When Mn₂PdAu₉ in P4/mmm is calculated with r²SCAN+SOC, the magnetic anisotropy constant is -0.45 MJ/m³ and the magnetic anisotropy energy is -0.29 meV per magnetic atom.
We ran r²SCAN+SOC on Ti₂FeAl₂ in I4₁/amd and found that its magnetic anisotropy constant is -0.011 MJ/m³ and its magnetic anisotropy energy is -0.0052 meV per magnetic atom.
When CaFeB in P4/nmm is calculated with r²SCAN+SOC, the magnetic anisotropy constant is -0.17 MJ/m³ and the magnetic anisotropy energy is -0.054 meV per magnetic atom.
When Fe₄PdPt₅ in P4/mmm is calculated with r²SCAN+SOC, the magnetic anisotropy constant is 6.96 MJ/m³ and the magnetic anisotropy energy is 1.5 meV per magnetic atom.
When Ni₉PtGe₂ in P4/mmm is calculated with r²SCAN+SOC, the magnetic anisotropy constant is -7.31 MJ/m³ and the magnetic anisotropy energy is -0.89 meV per magnetic atom.
We ran r²SCAN+SOC on CrNiIr in Imm2 and found that its magnetic anisotropy constant is 5.00 MJ/m³ and its magnetic anisotropy energy is 1.2 meV per magnetic atom.
We ran r²SCAN+SOC on NiRh₄ZnIn₂ in P4/mmm and found that its magnetic anisotropy constant is -0.052 MJ/m³ and its magnetic anisotropy energy is -0.038 meV per magnetic atom.
We ran r²SCAN+SOC on Y3FeIn2Al3 in P-62m and found that its magnetic anisotropy constant is 0.097 MJ/m³ and its magnetic anisotropy energy is 0.12 meV per magnetic atom.
We ran r²SCAN+SOC on ScFeNi₂C in P4/mmm and found that its magnetic anisotropy constant is 0.22 MJ/m³ and its magnetic anisotropy energy is 0.077 meV per magnetic atom.
We ran r²SCAN+SOC on Y₂CoIn₈ in P4/mmm and found that its magnetic anisotropy constant is 0.18 MJ/m³ and its magnetic anisotropy energy is 0.28 meV per magnetic atom.
When RhPd₆Pt in P4/mmm is calculated with r²SCAN+SOC, the magnetic anisotropy constant is 2.68 MJ/m³, the magnetic anisotropy energy is 2.0 meV per magnetic atom, the magnetic anisotropy field is 17 T, the magnetic hardness parameter is 4.72 and the bound on the energy product is 30 kJ/m³.
We ran r²SCAN+SOC on Y₂HfCo₂ in Immm and found that its magnetic anisotropy constant is 0.81 MJ/m³ and its magnetic anisotropy energy is 0.26 meV per magnetic atom.
We ran r²SCAN+SOC on Ni5Cu6 in C2/m and found that its magnetic anisotropy constant is 0.076 MJ/m³ and its magnetic anisotropy energy is 0.011 meV per magnetic atom.
When Zr₃Mn₂In in P4/mmm is calculated with r²SCAN+SOC, the magnetic anisotropy constant is -0.0090 MJ/m³ and the magnetic anisotropy energy is -0.0034 meV per magnetic atom.
When Rh₂PdPt₉ in P4/mmm is calculated with r²SCAN+SOC, the magnetic anisotropy constant is -1.08 MJ/m³ and the magnetic anisotropy energy is -0.61 meV per magnetic atom.
We ran r²SCAN+SOC on Mn₂CoAl in P4mm and found that its magnetic anisotropy constant is -0.11 MJ/m³ and its magnetic anisotropy energy is -0.011 meV per magnetic atom.
When Y2Mn2Cu15 in R-3m is calculated with r²SCAN+SOC, the magnetic anisotropy constant is 0.018 MJ/m³ and the magnetic anisotropy energy is 0.015 meV per magnetic atom.
When Zr₂Co₂Ag in P4/mbm is calculated with r²SCAN+SOC, the magnetic anisotropy constant is -0.10 MJ/m³ and the magnetic anisotropy energy is -0.027 meV per magnetic atom.
When NiIrPt2 in R3m is calculated with r²SCAN+SOC, the magnetic anisotropy constant is -1.93 MJ/m³ and the magnetic anisotropy energy is -0.68 meV per magnetic atom.
We ran r²SCAN+SOC on Hf₃Co₂Ir in Cmmm and found that its magnetic anisotropy constant is 0.23 MJ/m³, its magnetic anisotropy energy is 0.071 meV per magnetic atom, its magnetic anisotropy field is 1.8 T, its magnetic hardness parameter is 1.72 and its bound on the energy product is 19 kJ/m³.
We ran r²SCAN+SOC on Ca2NiRh in R3m and found that its magnetic anisotropy constant is 0.041 MJ/m³ and its magnetic anisotropy energy is 0.013 meV per magnetic atom.
When Y2FeCuC in P4/mmm is calculated with r²SCAN+SOC, the magnetic anisotropy constant is -0.11 MJ/m³ and the magnetic anisotropy energy is -0.061 meV per magnetic atom.
When ScFeSi in I4/mmm is calculated with r²SCAN+SOC, the magnetic anisotropy constant is -0.60 MJ/m³ and the magnetic anisotropy energy is -0.18 meV per magnetic atom.
We ran r²SCAN+SOC on Mn₂CrS₆ in C2/m and found that its magnetic anisotropy constant is 0.014 MJ/m³ and its magnetic anisotropy energy is 0.0046 meV per magnetic atom.